Q: What does SevenNet-l3i5 (machine-learned potential) give for Al5GaP2As4 in C2, No. 5?
A: The polycrystalline shear modulus in the Voigt-Reuss-Hill approximation is 26.50 GPa, the Young's modulus E in the Hill approximation is 71.59 GPa, the highest Gamma-point phonon wavenumber of the calculated cell is 282.0 cm-1, the Al3PAs2–Ga3PAs2 mixing energy (Immm endmembers as reference) is -4.741 meV atom⁻¹, the Hill-averaged Poisson ratio is 0.350 and the longitudinal acoustic velocity (polycrystalline average) is 5.128 km/s.

Task: estimate the r²SCAN result for InAlAsSb in Pmn2_1, No. 31.
Answer: cell volume per atom 28.8 Å³ per atom

Q: What does r²SCAN+rVV10 give for a molybdenum-for-aluminum substitution in D03 Cu3Al (site fraction 1/8)?
A: The DOS within ~0.4 eV of EF is 0.339 states/eV per atom, the spin polarization around the Fermi energy is -7.85 %, the total spin magnetic moment of the cell is 2.549 μ_B and the maximum spin magnetic moment on a single atom is 1.518 μ_B.

Task: estimate the PBEsol result for a neutral platinum antisite on the copper site (next to 8 Cu, 1 Ni and 3 Pt) in PtNiCu6 in C2/m, No. 12 (32-atom simulation cell, with respect to the elemental phases).
Answer: formation energy E_f 0.08 eV